DFT results

Formula  System  Functional  Remark  Bader charge of the reacting Cu atom at the transition state [e]  Bader charge of the reacting N atom at the transition state [e]  Bader charge of the reacting Hf atom at the transition state [e]  Bader charge of the reacting Cl atom at the transition state [e]
clean Cu(111)  reaction [C4H4N]* + HfCl4 → Cl* + [C4H4N]HfCl3* at a full inhibitor layer of pyrrole (bound by pyrrole → C4H4N* + ½ H2; 4.0 per nm²), A = 1.48 nm² per cell  r2SCAN+rVV10  an unconfirmed saddle  0.06  -1.33  2.43  -0.61